Calculated properties

1. CrSr2Cl6 (space group P2_1/c): HSE06 theoretical minimum direct band gap 3.34 eV
2. Mn6TbGe6 (space group P6/mmm): r2SCAN (remark: 4f moments left out) volume dependence of the magnetic moment, ∂ln m/∂ln V 1.03, bulk modulus of elasticity 131 GPa
3. Ni4Ca2GeSb3 (space group P-4m2): r2SCAN free-carrier plasma frequency 4.52 eV, Fermi-surface rms average of v_F 5.29 ×10⁵ m/s, resistivity–mean free path product (ρλ) 13.2 ×10⁻¹⁶ Ω m², lowest free-carrier plasma energy 3.66 eV, largest principal plasma frequency 4.89 eV, ρ × λ (best axis) 11.4 ×10⁻¹⁶ Ω m²
4. BaFe2Nb2P6O24 (space group P2_1/c): r²SCAN+U volume 14.0 Å³/atom
5. BaLaPt4Ge4 (space group Pm): r2SCAN free-carrier plasma frequency 4.23 eV, Fermi-surface rms average of v_F 5.37 ×10⁵ m/s, resistivity–mean free path product (ρλ) 15.5 ×10⁻¹⁶ Ω m², lowest free-carrier plasma energy 2.30 eV, largest principal plasma frequency 5.09 eV, ρ × λ (best axis) 10.9 ×10⁻¹⁶ Ω m²
6. AuCuPtLa2 (space group P2_1/m): r2SCAN PDOS(E_F) of lanthanum 5d orbitals per eV per atom of La 0.96, PDOS(E_F) of lanthanum 4f orbitals per eV per atom of La 0.095, PDOS(E_F) of platinum 5d orbitals per eV per atom of Pt 0.12, PDOS(E_F) of copper 3d orbitals per eV per atom of Cu 0.088, PDOS(E_F) of gold 5d orbitals per eV per atom of Au 0.059
7. Hf2YBa3O9 (space group P-3m1): r2SCAN volume 15.4 Å³/atom
8. Sr2Pd3PtIn4 (space group P-4m2): r2SCAN volume 23.5 Å³/atom